| Formula | Space group | Method | Birefringence | Refractive index | experimental value |
|---|---|---|---|---|---|
| HgO | C2/c | r2SCAN, of the electrons alone | 0.449 | 2.396 | HgO (montroydite, Pnma): size of the birefringence = 0.28 (at 671 nm, greatest minus least index, Li light), refractive index = 2.5 (at 589 nm) |